| crystal | space group | case | method | result |
|---|---|---|---|---|
| orthorhombic Al2TaTi | Pmmm | 6 GPa | GGA-PBEsol | density of states within about 0.2 eV of the Fermi level 0.633 states/eV per atom; mean Fermi velocity 4.205 10⁵ m/s |
| cubic BiBa2SbS6 | Fm-3m | - | DFT-LDA | density of states within about 0.2 eV of the Fermi level 0.330 states/eV per atom |
| hexagonal GaInLa | P-6m2 | - | GGA-PBEsol | density of states within about 0.2 eV of the Fermi level 0.553 states/eV per atom; mean Fermi velocity 4.969 10⁵ m/s |
| rhombohedral CoFe2 | R32 | (0001) in-plane biaxial strain of -2.25% | GGA-PBEsol | density of states within about 0.2 eV of the Fermi level 1.377 states/eV per atom; mean in-plane stress, positive in tension -17.26 GPa |
| NbMoSSe3 | P3m1 | - | DFT-LDA | density of states within about 0.2 eV of the Fermi level 0.466 states/eV per atom |
| tetragonal Co3RhFe4 | P4/mmm | 3 GPa | optB86b-vdW | density of states within about 0.2 eV of the Fermi level 0.877 states/eV per atom; spin polarisation near the Fermi level -63.95 %; largest spin moment on one atom 2.763 μB |
| iron(II) iodide | - | ultrathin sheet | GGA-PBE | density of states within about 0.2 eV of the Fermi level 1.088 states/eV per atom; spin polarisation near the Fermi level -99.70 %; largest spin moment on one atom 3.400 μB; mean in-plane Young's modulus of the sheet 30.91 N/m |
| cubic InCu2Ag | F-43m | - | GGA-PBE | density of states within about 0.2 eV of the Fermi level 0.280 states/eV per atom; mean Fermi velocity 12.54 10⁵ m/s |